According to GGA-PBE, a two-dimensional structure of BiGeSbTe₄ [R3m] (1-layer slab) (remark: doubtful) has a conduction band minimum below the vacuum level of 4.66 eV.
At the GGA-PBE level, ordered Mg₀.₆Zn₀.₄O(100) [C2/m] (film thickness 13.0 Å) shows an ionization potential of 4.13 eV.